First-principles data

[r2SCAN+rVV10] (01-12) InF3, top In atom (originally bonded to 6 F) carrying 1 I (the surface has 1 F fewer), surface unit cell of 1.17 nm²: atoms-in-molecules (AIM) Bader charge of In = 2.08 e, outward relaxation of the In atom = 0.09 Å, shortest surface bond of the In atom = 2.07 Å, CN of In to the surface (remaining bonds, excluding ligands) = 5
[r2SCAN+rVV10] surface-fluorinated bixbyite In2O3(111) (F coverage: 3.4 atoms/nm²), top In atom (originally bonded to 3 O and 3 F) carrying 2 Br (the surface has 2 F fewer), surface unit cell of 1.78 nm² (remark: a state may be metastable): atoms-in-molecules (AIM) Bader charge of In = 1.86 e, overall QTAIM (Bader) charge of the ligands = -1.08 e, outward relaxation of the In atom = 0.05 Å, shortest surface bond of the In atom = 2.10 Å, CN of In to the surface (remaining bonds, excluding ligands) = 4